Calculated properties

CsTlClI (P4mm), (110)-oriented surface, 7.0 Å thick by PBEsol → electron affinity (EA) 1.58 eV